Simulation summary

[PET-OMat-S (machine-learned potential)] tetragonal Cu₂CdZnO₄ (I4̄2m) (remark: without LO-TO splitting): top zone-centre optical mode = 520 cm⁻¹